Formula & System & Method & Remark & Spin-up minus spin-down s-electron count in the atomic PAW sphere [electrons] & on-site p spin magnetisation within the PAW radius [electrons] & Spin-up minus spin-down d occupation in the atom's PAW sphere [electrons] \\
\hline
reduced-density amorphous InGaZnO$_{4}$ (ρ = 5.53 g cm⁻³) & In atom (neighbours O at 2.06, 2.07, 2.10, 2.16 and 2.21 Å; nearest metal Ga at 2.99 Å; 2.66 Å from the defect) at an O vacancy (charge +1; the missing O was bonded to 2 In, 1 Ga and 1 Zn; nearest metals Zn at 1.7 Å, Ga at 1.9 Å, In at 2.3 Å, In at 2.7 Å and Zn at 3.8 Å) & r2SCAN & a learned potential made the glass; this form is never the stable one in HSE06 & -0.002 & -0.002 & 0.004 \\